First-principles data

Q: What does vdW-DF2 give for HfSnS2Te2 (P-3m1)?
A: The D(E) averaged from about 0.2 eV below to about 0.2 eV above E$_{F}$ is 0.205 states/eV per atom.

Task: estimate the r2SCAN result for tetragonal molybdenum vanadium silicide Mo$_{2}$VSi$_{2}$ (P4/mbm) (+2.4% biaxial strain in the (001) plane, other dimensions held).
Answer: D(E) averaged from about 0.2 eV below to about 0.2 eV above E$_{F}$ 0.790 states/eV per atom, E$_{strained}$ − E$_{unstrained}$ 23.64 meV/atom and average in-plane stress (tensile positive) 10.83 GPa

Q: What does HSE06 give for rhombohedral As$_{3}$BIn$_{4}$P$_{2}$ (R3m)?
A: The D(E) averaged from about 0.2 eV below to about 0.2 eV above E$_{F}$ is 0.027 states/eV per atom.

Task: estimate the HSE06 result for ε-Cu3Sn (Pmmn).
Answer: D(E) averaged from about 0.2 eV below to about 0.2 eV above E$_{F}$ 0.201 states/eV per atom

Q: What does r2SCAN give for orthorhombic Ca-Y-Ag-Ga compound CaYAg$_{2}$Ga$_{4}$ (Amm2) (-3% uniaxial strain along [100])?
A: The D(E) averaged from about 0.2 eV below to about 0.2 eV above E$_{F}$ is 0.281 states/eV per atom, the E$_{strained}$ − E$_{unstrained}$ is 6.378 meV/atom and the uniaxial tensile stress (negative in compression) is -3.342 GPa.

Task: estimate the LDA result for tetragonal W-Au compound WAu$_{4}$ (I4/m) (+2% uniaxial strain along [100]) (remark: doubtful: the average over energy may be far from the value at the Fermi level itself, and can even change the other way).
Answer: D(E) averaged from about 0.2 eV below to about 0.2 eV above E$_{F}$ 0.986 states/eV per atom

Q: What does PBEsol give for orthorhombic Fe-Mn-Ni compound FeMnNi$_{3}$ (Cmcm) (at 7.5 GPa) (remark: doubtful: it relaxed to a cell whose proportions differ from the given one's by over 8%)?
A: The D(E) averaged from about 0.2 eV below to about 0.2 eV above E$_{F}$ is 1.086 states/eV per atom, the spin polarization around the Fermi energy is -2.87 % and the largest single-site spin moment (m$_{max}$) is 2.517 μ_B.

Q: What does PBEsol+SOC give for trigonal thulium oxyselenide (P-3m1)?
A: The D(E) averaged from about 0.2 eV below to about 0.2 eV above E$_{F}$ is 2.872 states/eV per atom, the largest single-site spin moment (m$_{max}$) is 1.535 μ_B and the maximum on-site orbital magnetic moment (absolute value) is 2.560 μ_B.

Q: What does r2SCAN give for Zn2GaAl (Pmma)?
A: The D(E) averaged from about 0.2 eV below to about 0.2 eV above E$_{F}$ is 0.279 states/eV per atom.

Q: What does vdW-DF3-opt1 give for InAlNSb (P3m1)?
A: The D(E) averaged from about 0.2 eV below to about 0.2 eV above E$_{F}$ is 0.292 states/eV per atom.

Task: estimate the PBEsol result for trigonal Ni-Au-Ag-In compound NiAuAgIn$_{2}$ (P3m1) (-2% uniaxial strain along [11-20]).
Answer: D(E) averaged from about 0.2 eV below to about 0.2 eV above E$_{F}$ 0.470 states/eV per atom, E$_{strained}$ − E$_{unstrained}$ 0.810 meV/atom and uniaxial tensile stress (negative in compression) -0.457 GPa

Task: estimate the PBEsol result for tetragonal W-Au compound WAu$_{7}$ (I4/mmm).
Answer: D(E) averaged from about 0.2 eV below to about 0.2 eV above E$_{F}$ 0.685 states/eV per atom

Task: estimate the HSE06 result for Pt4Au3 (R3) (on the lattice of Pt4Cu3).
Answer: D(E) averaged from about 0.2 eV below to about 0.2 eV above E$_{F}$ 0.405 states/eV per atom

Q: What does r2SCAN give for Co4Pd3Cu (Immm)?
A: The D(E) averaged from about 0.2 eV below to about 0.2 eV above E$_{F}$ is 0.715 states/eV per atom, the spin polarization around the Fermi energy is -67.79 % and the largest single-site spin moment (m$_{max}$) is 2.069 μ_B.

Q: What does r2SCAN-L give for rhombohedral Co-Ni compound CoNi$_{4}$ (R-3m) (-1.2% uniaxial strain along [0001])?
A: The D(E) averaged from about 0.2 eV below to about 0.2 eV above E$_{F}$ is 1.240 states/eV per atom, the spin polarization around the Fermi energy is -75.48 % and the largest single-site spin moment (m$_{max}$) is 1.718 μ_B.

Q: What does LDA give for CoNb (Pm-3m)?
A: The D(E) averaged from about 0.2 eV below to about 0.2 eV above E$_{F}$ is 1.623 states/eV per atom, the average electron speed at the Fermi level is 2.562 10⁵ m/s, the spin polarization around the Fermi energy is -10.40 % and the largest single-site spin moment (m$_{max}$) is 1.196 μ_B.

Q: What does r2SCAN give for orthorhombic Ir-Cu-Al compound IrCuAl$_{2}$ (Cmme)?
A: The D(E) averaged from about 0.2 eV below to about 0.2 eV above E$_{F}$ is 0.075 states/eV per atom.

Q: What does OFR2 give for MoCo2NiSi5 (Cm) (+0.5% uniaxial strain along [001])?
A: The D(E) averaged from about 0.2 eV below to about 0.2 eV above E$_{F}$ is 0.128 states/eV per atom.

Q: What does rev-vdW-DF2 give for tetragonal AgAlOSe (P4/nmm)?
A: The D(E) averaged from about 0.2 eV below to about 0.2 eV above E$_{F}$ is 0.190 states/eV per atom.

Task: estimate the r2SCAN result for trigonal Mg-Pd-Ga compound Mg$_{3}$Pd$_{4}$Ga$_{2}$ (P-3m1) (+1.2% biaxial strain in the (0001) plane).
Answer: D(E) averaged from about 0.2 eV below to about 0.2 eV above E$_{F}$ 0.342 states/eV per atom and average in-plane stress (tensile positive) 2.640 GPa

Q: What does PBEsol give for monoclinic Pd-Co-In compound Pd$_{6}$CoIn$_{2}$ (C2/m)?
A: The D(E) averaged from about 0.2 eV below to about 0.2 eV above E$_{F}$ is 0.973 states/eV per atom, the spin polarization around the Fermi energy is -60.01 % and the largest single-site spin moment (m$_{max}$) is 1.858 μ_B.

Q: What does WC give for orthorhombic Fe-Co-Pt compound Fe$_{3}$Co$_{3}$Pt$_{2}$ (Pmm2)?
A: The D(E) averaged from about 0.2 eV below to about 0.2 eV above E$_{F}$ is 0.942 states/eV per atom, the spin polarization around the Fermi energy is -54.08 % and the largest single-site spin moment (m$_{max}$) is 2.657 μ_B.

Q: What does r2SCAN give for monoclinic Ca-Ag-In compound Ca$_{3}$Ag$_{4}$In$_{2}$ (C2/m) (+1.2% uniaxial strain along [100])?
A: The D(E) averaged from about 0.2 eV below to about 0.2 eV above E$_{F}$ is 0.535 states/eV per atom, the E$_{strained}$ − E$_{unstrained}$ is 0.465 meV/atom and the uniaxial tensile stress (negative in compression) is 0.441 GPa.

Task: estimate the revTPSS result for orthorhombic Mn-Fe-Co-Ni compound MnFeCo$_{2}$Ni$_{4}$ (Pmm2) (-3% biaxial strain in the (001) plane).
Answer: D(E) averaged from about 0.2 eV below to about 0.2 eV above E$_{F}$ 0.818 states/eV per atom, spin polarization around the Fermi energy -42.89 % and largest single-site spin moment (m$_{max}$) 3.212 μ_B